Computed values

Calculations on HI on Ru(0001) with preadsorbed ethylbenzene (1.3 molecules/nm²) (1.59 nm² cell, PhEt: ethylbenzene) with rev-vdW-DF2 yield a nearest-neighbour I_ads–Ru_surf distance of 2.73 angstrom and an intra-adsorbate I–H bond length of 1.79 angstrom.